Crystal, Space group, System, Functional, Remark, Result
Sn4C5, #12, -, SevenNet-l3i5 (machine-learned potential), without LO-TO splitting, maximum zone-center phonon frequency (no LO-TO splitting) 652 1/cm
Pt7Ni, Fm-3m, -3% uniaxial strain along [111], r2SCAN, doubtful, strain energy 11.47 meV atom⁻¹; axial stress under uniaxial loading (tensile positive) -7.349 GPa
ZrIr7, #225, -, GFN1-xTB (tight binding), -, polycrystalline P-wave velocity 4.066 km/s; polycrystalline transverse sound velocity 2.288 km/s; elastic-constant Debye temperature TD 298.1 K
ZrPdSi, #189, -, PBEsol, without LO-TO splitting, maximum zone-center phonon frequency (no LO-TO splitting) 364 1/cm